Task: estimate the r2SCAN+D4 result for SbCl5 (space group C2/m).
Answer: E_latt 96.4 kJ/mol

Task: estimate the r2SCAN+rVV10 result for HBr phase III (space group Cmc21).
Answer: E_latt 30.6 kJ/mol and lattice energy without dispersion correction 17.7 kJ/mol

Q: What does optB86b-vdW give for monoclinic diborane(6) (space group C2/m)?
A: The E_latt is 37.7 kJ/mol.

Q: What does r2SCAN+rVV10 give for rhombohedral C4Cl3CoO4Sn (space group R3)?
A: The E_latt is 96.5 kJ/mol.

Task: estimate the r2SCAN+rVV10 result for monoclinic Br2GeI (space group C2/m).
Answer: E_latt 91.9 kJ/mol